First-principles data

[ωB97X-D3(BJ)] gas-phase ligand-exchange intermediate (reactants Rh(CH₃)₃F₃ + Al(CH₃)₃, products Rh(CH₃)₄F₂ + Al(CH₃)₂F), doublet, whose only reacting bonds are the old Rh-F and the new Al-F: bond length d_F–Al of the additional bond between the two reacting species = 1.82 angstrom, Mayer bond order for the additional inter-reactant F-Al bond = 0.55, Hirshfeld group charge Q of the atoms originating from the first reactant = -0.06 e, N_α − N_β on the first reactant fragment = 0.04